Simulation summary

r2SCAN+rVV10 predicts that the reaction SiH2Cl2(g) → SiHCl2* + H* (dissociative adsorption) at the two atoms of one dimer (bare Si and bare Si) on Cl/Si(001)-(2×1), Cl-covered everywhere but the reaction site (2.36 nm² supercell) has a d(Si–Si) at the TS (bond formed) of 2.82 Å, a d(H–Si) at the TS (bond formed) of 1.61 Å, a transition-state interatomic distance of the Si–H bond broken in the reaction of 1.70 Å and a lower bound on the TS imaginary frequency of 86 1/cm.
r2SCAN+rVV10 predicts that the reaction SiH2Cl2(g) + H* → SiH2Cl* + HCl(g) (exchange with a surface group; the two bonds swap partners) at a surface Si atom on H-covered 4H-SiC(0001) (0.98 nm² cell) has a d(Si–Si) at the TS (bond formed) of 2.61 Å, a d(Cl–H) at the TS (bond formed) of 1.68 Å, a transition-state interatomic distance of the Si–Cl bond broken in the reaction of 2.61 Å, a transition-state interatomic distance of the Si–H bond broken in the reaction of 2.09 Å and a lower bound on the TS imaginary frequency of 983 1/cm.